First-principles data

Crystal; Functional; Ideal work of separation (W_sep) [J/m^2]; Minimum interfacial distance [Å]; Interfacial dipole [eV]
YCuS2(001) [Pnma] covered by Te2O5(100) [P2_1]; r²SCAN+rVV10; 0.922; 1.99; 1.17
GaN(111)A [F-43m] covered by YCuO2(11-20) [P6_3/mmc]; r²SCAN+rVV10; 2.47; 1.88; 0.245